With HSE06 on r2SCAN geometries, we obtain for a Ga atom (bonded to 4 O; 3.85 Å from the defect) at an O vacancy (charge +2; the missing O was bonded to 3 Ga; nearest metals Ga at 1.8 Å, Ga at 2.1 Å, Ga at 2.8 Å, In at 3.1 Å and Ga at 3.5 Å) in amorphous In-Ga oxide (In:Ga = 1:2) (remark: such values missed their lab check; a learned potential made the glass) a ⁷¹Ga C_Q of -20.3 MHz.
With r2SCAN+rVV10, we obtain for interstitial Co in rhombohedral Sb2Te3 (space group R-3m) (remark: this charge state isn't settled) a Bader charge of the Co atom in charge state +1 of 0.41 e and a Bader charge of the Co atom in charge state -1 of -0.09 e.
With HSE06, we obtain for an O vacancy with added H near the interface of SiO2 on Si0.5Ge0.5(001) strained to Si (0.3 Å into the Si0.5Ge0.5 from interface 1) (remark: one site in one model; not checked against measurements) a H binding energy, EF at the valence band top of Si0.5Ge0.5, reference interstitial H 8.4 Å into Si0.5Ge0.5, positive when bound of 1.11 eV, an Eb (positive = bound) vs. H_i at 8.4 Å depth in Si0.5Ge0.5, EF = (EV + EC)/2 of Si0.5Ge0.5 of 0.87 eV and an Eb (positive = bound) vs. H_i at 8.4 Å depth in Si0.5Ge0.5, EF = E_CBM of Si0.5Ge0.5 of 0.85 eV.
With HSE06, we obtain for the Al–Si complex (Al_Si–Si_N) in β-silicon nitride (space group P63/m, No. 176) (3-coordinate N site, mean N–Si bond length 1.73 Å, spin-only moments 0 μB (charge +2) and 1 μB (charge +1)) (remark: it has rearranged away from the named sites; one charge is never the lowest (negative U); such energies were too low in their lab check) a vertical luminescence energy for conduction-band electron capture, initial defect charge +2 of 2.36 eV, an E_abs for electron photoemission to the conduction band from q = +1 (vertical) of 5.62 eV, an Eem^vert (h⁺ capture, initial q = +1) of 0.14 eV and a vertical photoionization energy for hole emission from charge state +2 of 3.41 eV.